Simulation summary

With MACE-MPA-0 (machine-learned potential), we obtain for MnCo5Ga4 in P4/mmm, No. 123 an atomic volume of 11.9 Å³/atom. With DFT-HSE06, we obtain for Hg2Zn3Se5 in Imm2 an atomic volume of 25.5 Å³/atom. With DFT-r2SCAN, we obtain for Sc3TiNi2Pd2 in F222, No. 22 an atomic volume of 16.4 Å³/atom. With PET-OMat-S (machine-learned potential), we obtain for Ti3Cu2In3 in P-62m an atomic volume of 17.6 Å³/atom.